Simulation summary

| formula | space group | system | functional | result |
|---|---|---|---|---|
| zinc-blende CdTe | No. 216 | hydrogen interstitial defect paired with substitutional arsenic on the tellurium site, defect charge 0, point group C3v | HSE06 at r2SCAN's lattice | bond length H-As (at the defect, 64-site cell, one k-point) 1.532 Å |
| zinc-blende GaAs | - | hydrogen interstitial defect paired with substitutional beryllium on the gallium site, defect charge 0, point group C3v | HSE06 at r2SCAN's lattice | bond length H-As (at the defect, 64-site cell, one k-point) 1.530 Å; bond length Be-H (at the defect, 64-site cell, one k-point) 1.731 Å |
| CuAu-I ordered In0.5Ga0.5As | - | hydrogen interstitial defect, alternating In and Ga (001) layers (actual alloy largely disordered), q = +1, point group Cs | HSE06 at r2SCAN's lattice | bond length H-As (at the defect, 64-site cell, one k-point) 1.534 Å |